Calculations on As1 In5 N2 Sb2 (Cm) with SCAN+rVV10 yield a DOS near E_F (about ±0.2 eV) of 0.109 states/eV per atom. Calculations on Al2 B2 Ga1 N5 (R3m) with PET-OMat-S (machine-learned potential) yield a ΔE_f of -0.8 eV per atom. Calculations on B1 ScSe with DFT (LDA) (remark: without LO-TO splitting) yield an ω_max(Γ) of 258 cm⁻¹. Calculations on Al2 Pt1 Ru1 (Fm-3m) with PET-OMat-S (machine-learned potential) yield an average volume per atom of 14 A^3/atom. With r2SCAN+D3(BJ), we obtain for O4 Sc2 Sr1 (C2/m) (remark: without LO-TO splitting) an ω_max(Γ) of 717 cm⁻¹. With PET-OMAD-S (machine-learned potential), we obtain for ordered RbLiSe0.5Te0.5 (P4mm) a shear modulus (VRH average) of 12.79 GPa, an isotropic Young's modulus in the Voigt–Reuss–Hill (VRH) scheme of 31.72 GPa, a C11 of 41.21 GPa, a C12 of 8.35 GPa, a C13 of 13.18 GPa and a C33 of 31.46 GPa. Calculations on zinc-blende AlN (+0.75% axial strain in the [111] direction) with DFT-r2SCAN yield a computed energy band gap of 3.9 eV. Experiment gives unstrained AlN (zinc blende, F-43m) a band gap of 5.34 eV (indirect). Calculations on Cs1 H1 O1 (Cmc2_1) (-3% isotropic strain within the (001) plane) with DFT (LDA) yield a lowest q = 0 optical phonon frequency ν_opt (minus sign if imaginary) of 81.40 cm⁻¹. With optB88-vdW, we obtain for Bi2 O5 Si1 (Cmc2_1) (-2% axial strain in the [100] direction) an energy difference ΔE with respect to the unstrained lattice of 1.861 meV atom⁻¹ and a uniaxial normal stress (compression negative) of -2.053 GPa. Calculations on Al2 Co1 Ir1 (Fm-3m) (fixed IrRhAl2 cell) with MS1 yield a net spin moment of 0.2 μB/atom. Calculations on PbSb2O6-type SrSb2O6 (P-31m) with HSE06+BSE yield an electron–hole binding energy of the lowest direct excitonic state of 0.759 eV, a lowest bright exciton energy of 4.509 eV and a BSE refractive index at 589 nm of 1.926. With TPSS, we obtain for Au1 Ta1 (P4/mmm) an average volume per atom of 17 A^3/atom. With HISS, we obtain for As2 Be1 Cs1 K2 Rb1 (R3m) a computed energy band gap of 1.5 eV. Calculations on Ti2Ir3RhSn2 (C222) with DFT-HSE06 yield a DOS near E_F (about ±0.4 eV) of 0.146 states/eV per atom, a largest normal-mode wavenumber at the simulation cell's Brillouin-zone center of 316.7 cm⁻¹ and a mixing energy relative to TiRh2Sn and TiIr2Sn in the I4/mmm structure of -6.200 meV atom⁻¹. With DFT-HSE06, we obtain for Mo1 Nb1 Ru4 (P-6m2) (fixed NbW4Mo cell) a computed energy band gap of 0.0 eV. Calculations on ordered CdS0.75Te0.25 (Cm) (-1% axial strain in the [100] direction) with r2SCAN+rVV10 yield an average volume per atom of 27 A^3/atom.